formula & system & functional & remark & d(Ti–Cl) [Å] & distance from adsorbate Ti to the bonded surface O atom [Å] & height along the surface normal, measured from the adsorbate-free slab's topmost heavy atom [Å] \\
\hline
clean (100) surface of MgO & Ti atom (bonded to 4 Cl, and to O of the surface) of intact adsorbed TiCl4, coverage 0.71 per nm² & r2SCAN+rVV10 & a bond of the surface opens & 2.32 & 1.77 & 2.3 \\